First-principles data

Formula & Symmetry & System & Method & Remark & Result \\
\hline
tantalum silicide (Ta3Si2) & P4/mbm, tetragonal & Sn at the Si position, 1/12 substitution & DFT-PBEsol & - & density of states within about 0.4 eV of the Fermi level 0.527 states/eV per atom \\
strontium gold nitride (Sr2AuN) & R-3m, rhombohedral & - & DFT (LDA) & - & theoretical band gap 0.5 eV \\
Zr5Sb3S & P-31m, trigonal & neutral missing S atom, periodic cell with 54 atoms & hybrid DFT (HSE06) & - & density of states within about 0.4 eV of the Fermi level 0.433 states/eV per atom \\
Sc2In4Te3S5 & Pm & - & GAM & doubtful: it includes the strain energy of another functional's geometry & energy of mixing from ScIn2Te4 and ScIn2S4 in the R-3m structure 0.184 meV/atom \\
RaAgSF & P4/nmm & (100) surface, 6.4 Å film & HISS+SOC & - & theoretical smallest direct gap 2.677 eV \\
KHS & R3m & (11-20) surface, 9.8 Å film & HISS & - & electron affinity 1.4 eV \\
Ta5Nb3 & P4/mmm & (110) surface, 4.6 Å film & DFT (r2SCAN) & - & work function 4.5 eV \\
barium calcium copper silicide (BaCaCu2Si2) & P-3m1, trigonal & neutral Si-on-Cu antisite defect, 24-site supercell, all Δμ = 0 relative to the elemental phases & DFT-PBEsol & - & formation energy -1.0 eV \\
hafnium tantalum vanadium carbide (HfTa2VC3) & R3m, rhombohedral & neutral missing Ta atom (site 1 of 2), 28-site supercell, all Δμ = 0 relative to the elemental phases & hybrid DFT (HSE06) & doubtful: it includes the strain energy of another functional's geometry & formation energy 4.3 eV \\
Mo-Rh-Zn compound Mo4Rh5Zn & P4/mmm, tetragonal & (110)-oriented surface, 7.7 Å thick layer & DFT-PBEsol & - & theoretical band gap 0.0 eV \\
SrHOBr & P63mc, hexagonal & - & DFT-PBEsol & - & lowest optical phonon at the zone centre (negative if imaginary) 34.31 cm⁻¹ \\
Ca2Bi3 & C2/m & - & hybrid DFT (HSE06) & doubtful: it includes the strain energy of another functional's geometry & formation energy -0.7 eV/atom \\
titanium rhodium nickel boride (Ti2Rh4Ni2B) & I4/mmm, tetragonal & vanadium at the Ti position, 1/8 substitution & DFT (r2SCAN) & - & substitution energy 1.6 eV \\
calcium hafnium tantalum nitride (Ca3Hf2TaN6) & C2/m, monoclinic & - & DFT-PBEsol & - & formation energy -1.6 eV/atom \\
Y-Rh-Ga compound Y6Rh5Ga & Immm, orthorhombic & - & rev-vdW-DF2 & - & density of states within about 0.4 eV of the Fermi level 0.567 states/eV per atom \\
yttrium manganese silicide (Y2MnSi2) & C2/m, monoclinic & neutral Si-on-Mn antisite defect, periodic cell with 30 atoms & PBEsol+DMFT & - & largest lasting moment of a d shell in the paramagnet 2.394 μB; largest instantaneous moment of a d shell 2.885 μB \\